Computed values

[r²SCAN shifted to the HSE06 gap] tetragonal NpLaLi2O2Te2 (space group P4mm): static index of refraction (electronic only) = 2.39, clamped-ion dielectric permittivity ε(∞) = 5.70, refractive index at 589 nm = 2.55, static electronic birefringence = 0.034, Δn at 589 nm = 0.002, photon energy at which the direct absorption coefficient reaches 1 μm⁻¹ = 2.44 eV
[r²SCAN+U shifted to the HSE06 gap] triclinic FeMgP2O7 (space group P-1): static index of refraction (electronic only) = 1.67, clamped-ion dielectric permittivity ε(∞) = 2.80, refractive index at 589 nm = 1.69, static electronic birefringence = 0.035, Δn at 589 nm = 0.038, constringence = 66
[r²SCAN+rVV10 shifted to the HSE06 gap] monoclinic Cd3AsI3 (space group Pm): static index of refraction (electronic only) = 2.34, clamped-ion dielectric permittivity ε(∞) = 5.46, refractive index at 589 nm = 2.62, static electronic birefringence = 0.026, Δn at 589 nm = 0.121, photon energy at which the direct absorption coefficient reaches 1 μm⁻¹ = 1.97 eV
[r²SCAN shifted to the HSE06 gap + SOC] orthorhombic PbRb4P2Se8 (space group Ibam): static index of refraction (electronic only) = 2.35, clamped-ion dielectric permittivity ε(∞) = 5.50, refractive index at 589 nm = 2.56, static electronic birefringence = 0.100, Δn at 589 nm = 0.173, photon energy at which the direct absorption coefficient reaches 1 μm⁻¹ = 2.49 eV
[r²SCAN+rVV10 shifted to the HSE06 gap] rhombohedral ZrHf3S8 (space group R-3m): static index of refraction (electronic only) = 2.76, clamped-ion dielectric permittivity ε(∞) = 7.60, refractive index at 589 nm = 3.12, static electronic birefringence = 0.404, Δn at 589 nm = 0.593, photon energy at which the direct absorption coefficient reaches 1 μm⁻¹ = 2.71 eV
[r²SCAN shifted to the HSE06 gap] SrAgMgF6 (space group P42nm): static index of refraction (electronic only) = 1.54, clamped-ion dielectric permittivity ε(∞) = 2.36, refractive index at 589 nm = 1.58, static electronic birefringence = 0.032, Δn at 589 nm = 0.048, photon energy at which the direct absorption coefficient reaches 1 μm⁻¹ = 2.56 eV
[r²SCAN shifted to the HSE06 gap + SOC] Cs3Rb2NpS6 (space group C2/m): static index of refraction (electronic only) = 2.16, clamped-ion dielectric permittivity ε(∞) = 4.67, refractive index at 589 nm = 2.24, static electronic birefringence = 0.059, Δn at 589 nm = 0.072, photon energy at which the direct absorption coefficient reaches 1 μm⁻¹ = 1.73 eV
[r²SCAN+rVV10 shifted to the HSE06 gap] C8H13Cl2N5O4Zn (space group P-1): static index of refraction (electronic only) = 1.72, clamped-ion dielectric permittivity ε(∞) = 2.95, refractive index at 589 nm = 1.75, static electronic birefringence = 0.259, Δn at 589 nm = 0.292, constringence = 27
[r²SCAN shifted to the HSE06 gap] CsLu2F8 (space group Cmmm): static index of refraction (electronic only) = 1.56, clamped-ion dielectric permittivity ε(∞) = 2.44, refractive index at 589 nm = 1.58, static electronic birefringence = 0.178, Δn at 589 nm = 0.211, constringence = 36
[r²SCAN+rVV10 shifted to the HSE06 gap] orthorhombic PtKRbS2 (space group Imm2): static index of refraction (electronic only) = 2.26, clamped-ion dielectric permittivity ε(∞) = 5.09, refractive index at 589 nm = 2.39, static electronic birefringence = 0.567, Δn at 589 nm = 0.706, photon energy at which the direct absorption coefficient reaches 1 μm⁻¹ = 3.13 eV
[r²SCAN+rVV10 shifted to the HSE06 gap] trigonal CdMg4Se5 (space group P3m1): static index of refraction (electronic only) = 2.15, clamped-ion dielectric permittivity ε(∞) = 4.64, refractive index at 589 nm = 2.26, static electronic birefringence = 0.016, Δn at 589 nm = 0.010, photon energy at which the direct absorption coefficient reaches 1 μm⁻¹ = 2.64 eV
[r²SCAN shifted to the HSE06 gap] ZnSbF5 (space group P21/c): static index of refraction (electronic only) = 1.65, clamped-ion dielectric permittivity ε(∞) = 2.71, refractive index at 589 nm = 1.67, static electronic birefringence = 0.050, Δn at 589 nm = 0.054, constringence = 39
[r²SCAN shifted to the HSE06 gap] orthorhombic BiYGeO5 (space group Pbca): static index of refraction (electronic only) = 2.00, clamped-ion dielectric permittivity ε(∞) = 4.01, refractive index at 589 nm = 2.05, static electronic birefringence = 0.012, Δn at 589 nm = 0.014, constringence = 31
[r²SCAN+U shifted to the HSE06 gap] monoclinic MoTaCa2O6 (space group P21/m): static index of refraction (electronic only) = 2.24, clamped-ion dielectric permittivity ε(∞) = 5.00, refractive index at 589 nm = 2.41, static electronic birefringence = 0.092, Δn at 589 nm = 0.171, photon energy at which the direct absorption coefficient reaches 1 μm⁻¹ = 2.53 eV
[r²SCAN+rVV10 shifted to the HSE06 gap] Sr2PmPaS6 (space group P21/c): static index of refraction (electronic only) = 2.36, clamped-ion dielectric permittivity ε(∞) = 5.57, refractive index at 589 nm = 2.51, static electronic birefringence = 0.029, Δn at 589 nm = 0.034, constringence = 11
[r²SCAN shifted to the HSE06 gap] orthorhombic InAg2YS4 (space group Imma): static index of refraction (electronic only) = 2.83, clamped-ion dielectric permittivity ε(∞) = 7.98, refractive index at 589 nm = 3.07, static electronic birefringence = 0.101, Δn at 589 nm = 0.135, photon energy at which the direct absorption coefficient reaches 1 μm⁻¹ = 1.47 eV
[r²SCAN+rVV10 shifted to the HSE06 gap] triclinic C32H20N4 (space group P-1): static index of refraction (electronic only) = 2.02, clamped-ion dielectric permittivity ε(∞) = 4.07, refractive index at 589 nm = 2.39, static electronic birefringence = 0.792, Δn at 589 nm = 1.539, photon energy at which the direct absorption coefficient reaches 1 μm⁻¹ = 2.47 eV
[r²SCAN+U shifted to the HSE06 gap] cubic CrCs2F6 (space group Fm-3m): static index of refraction (electronic only) = 1.52, clamped-ion dielectric permittivity ε(∞) = 2.31, refractive index at 589 nm = 1.53, constringence = 46, photon energy at which the direct absorption coefficient reaches 1 μm⁻¹ = 3.37 eV, computed optical absorption onset relative to Eg = 0.09 eV
[r²SCAN+U+rVV10 shifted to the HSE06 gap] monoclinic Tc2NiO8 (space group C2/m): static index of refraction (electronic only) = 2.11, clamped-ion dielectric permittivity ε(∞) = 4.43, refractive index at 589 nm = 2.19, static electronic birefringence = 0.225, Δn at 589 nm = 0.252, constringence = 18
[r²SCAN shifted to the HSE06 gap] triclinic TcAcO4F2 (space group P1): static index of refraction (electronic only) = 1.86, clamped-ion dielectric permittivity ε(∞) = 3.45, refractive index at 589 nm = 1.91, static electronic birefringence = 0.047, Δn at 589 nm = 0.053, constringence = 24
[r²SCAN shifted to the HSE06 gap] CaMg2Al2N4 (space group Cm): static index of refraction (electronic only) = 2.12, clamped-ion dielectric permittivity ε(∞) = 4.51, refractive index at 589 nm = 2.19, static electronic birefringence = 0.055, Δn at 589 nm = 0.069, constringence = 22
[r²SCAN shifted to the HSE06 gap] trigonal ZnMg2P2 (space group P3m1): static index of refraction (electronic only) = 3.02, clamped-ion dielectric permittivity ε(∞) = 9.10, refractive index at 589 nm = 3.39, static electronic birefringence = 0.088, Δn at 589 nm = 0.139, photon energy at which the direct absorption coefficient reaches 1 μm⁻¹ = 2.35 eV
[r²SCAN+rVV10 shifted to the HSE06 gap] rhombohedral K3RbCs4Cl8 (space group R-3m): static index of refraction (electronic only) = 1.57, clamped-ion dielectric permittivity ε(∞) = 2.46, refractive index at 589 nm = 1.59, static electronic birefringence = 0.002, Δn at 589 nm = 0.003, constringence = 49
[r²SCAN+rVV10 shifted to the HSE06 gap] tetragonal InZn2NaTe4 (space group I-42m): static index of refraction (electronic only) = 2.64, clamped-ion dielectric permittivity ε(∞) = 6.96, refractive index at 589 nm = 3.05, static electronic birefringence = 0.030, Δn at 589 nm = 0.068, photon energy at which the direct absorption coefficient reaches 1 μm⁻¹ = 1.97 eV